Simulation summary

With derived from HSE06, and from the study of doping limits (r2SCAN+rVV10, against HSE06's band edges), we obtain for CsAlSb4Si2Se12 [P-42c] a span between the two doping limits of 1.04 eV.